## fluorine-passivated α-Al₂O₃(0001) with 10.2 fluorine atoms per nm², ligand transfer F* + Ga(CH3)3 → CH3* + GaF(CH3)2, which hands CH3 to a top Al atom (originally bonded to 2 O and 2 F), 1.37 nm² cell
r2SCAN+rVV10 results
remark: the starting site has a lower form
bond distance of the new C–Al bond in the final state: 1.91 angstrom